First-principles data

Hf₄CN [I4₁md], B interstitial
functional: r2SCAN meta-GGA
interstitial boron binding energy: 0.27 eV
volume occupied by a single inserted B atom: 3.4 Å3
net cell magnetic moment change ΔM for one added B atom: 0.00 μB

Ta18Ga6BC5 [C2/m], no spin
functional: r2SCAN meta-GGA
mean atomic volume: 15 Å^3/atom